Simulation summary

gas-phase reaction ReF4 → ReF3 + F by a collision-limit estimate on r2SCAN-D4//PBE0-D3(BJ) (remark: not checked against measurements) → log10 of an upper bound on the high-pressure rate constant in s⁻¹ (200 °C) -35.6, log10 of an upper bound on the high-pressure rate constant in s⁻¹ (300 °C) -26.4, log10 of an upper bound on the high-pressure rate constant in s⁻¹ (400 °C) -20.0
a-In–Ga–Zn–O with cation ratio In:Ga:Zn = 1:3:6, O atom (bonded to 2 Ga and 2 Zn; to 2 Ga and 1 Zn without the defect; 3.43 Å from the defect) at an O vacancy (charge +2; the missing O was bonded to 1 Ga and 3 Zn; nearest metals Zn at 2.0 Å, Zn at 2.5 Å, Zn at 2.7 Å, Ga at 2.8 Å and Ga at 3.1 Å) by r2SCAN (remark: not checked against measurements; a learned potential made the glass; includes a lasting rearrangement of the glass; without the cell's charged background, about 0.2 eV higher per unit of positive charge; with the core hole its sign may differ) → initial-state O 1s binding-energy shift (relative to its element's mean in the defect-free film) 0.41 eV, initial-state O 1s binding-energy shift (relative to the same atom without the defect) 0.04 eV
monoclinic HfO2 in P21/c, interstitial C, net spin 1 μB at charge +3 and 0 μB at charge +2, in a metastable form at charge +3 by HSE06 (remark: one charge is never the lowest (negative U); such values missed their lab check) → relaxation energy (charge +3, from the geometry of charge +2) 1.22 eV, Huang Rhys factor (charge +3, from the geometry of charge +2) 33, effective phonon energy (charge +3, along the +3/+2 configuration coordinate) 31 meV, relaxation energy (charge +2, from the geometry of charge +3) 1.61 eV, Huang Rhys factor (charge +2, from the geometry of charge +3) 39, effective phonon energy (charge +2, along the +3/+2 configuration coordinate) 38 meV
clean MgO(100) surface, etch step *OH + *OH → *O + H2O(g) (H2O forming from OH and a neighbouring OH; once the site has reacted with 2 HBr), simulation box with 1.41 nm² in-plane area by r2SCAN+rVV10 (remark: the saddle covers only a later part of the step) → calculated gap of the thin slab with its surface states (at the transition state) 3.28 eV